Calculated properties

freestanding HfO2 membrane with (010) faces and 6 cation layers, derived from the antipolar orthorhombic Pbca polymorph, clean surfaces, biaxial strain ε = +3%, indices of the 10.0 × 5.2 × 5.0 Å bulk cell by LDA on r²SCAN+rVV10 geometries (remark: not checked against measurements; it may have no barrier to the lower form; only metastable) → surface energy (mean of both faces, relative to the equally strained crystal) 1.69 J/m², energy relative to the bulk monoclinic (P21/c) phase without strain 615.1 meV per cation, magnitude of the difference between its faces' vacuum levels 0.00 eV
diamond cubic silicon (space group Fd-3m), substitutional sulfur paired with substitutional nitrogen, total spin moment of 0 μB in the +1 charge state and 1 μB in the 0 charge state by HSE (remark: depends on the cell's size) → mass-weighted displacement ΔQ between the charge states (+1/0) 0.46 amu^½ Å, largest displacement of an atom between the charge states (+1/0) 0.02 Å
clean monoclinic WO3(001) surface, etch step SF4(g) → F (on 1 W) + SF3 (on 1 O) (SF4 breaking its S-F bond), cell area 1.08 nm² by r²SCAN+rVV10 (remark: not checked against measurements; a higher saddle may lie on the way) → activation barrier (from the adsorbed state) 1.31 eV, transition-state energy (relative to the separated reactants) 0.29 eV, reverse barrier 0.70 eV, overall barrier (largest rise from any state to a later one) 1.31 eV
P-4m2 phase of GaAlAs2 in which silicon substitutes for 12.5% of the aluminum atoms (1.4×10²¹ dopants per cm³), ordered alloy, neutral dopants in a periodic supercell, undoped r2SCAN lattice parameters, without SOC by TASK on r²SCAN geometries (remark: the same calculation in HSE06 missed its lab check) → optical effective mass along c (undoped host with as many electrons in rigid bands) 0.422 m_e, optical effective mass perpendicular to c (undoped host with as many electrons in rigid bands) 0.364 m_e